- a-InGaZnO4 (cooling rate 270 K/ps), Zn atom (bonded to 5 O; 3.72 Å from the defect) at an O vacancy holding one H (charge -1; as H on metal; the missing O was bonded to 2 In and 1 Ga; nearest metals In at 1.8 Å, Ga at 2.1 Å, In at 2.4 Å, In at 3.5 Å and Ga at 3.5 Å): DFT-r2SCAN (remark: not checked against measurements; a learned potential made the glass; it may ionize in a larger cell; metals trap two of the electrons, and in HSE06 such forms are almost never as stable as charge +1; without the cell's charged background, about 0.2 eV higher per unit of positive charge; with the core hole its sign may differ) initial-state contribution to the Zn 1s binding energy shift from the average over Zn atoms in the defect-free film -0.05 eV, initial-state contribution to the Zn 1s binding energy shift, referenced to the same atom with no defect present -0.31 eV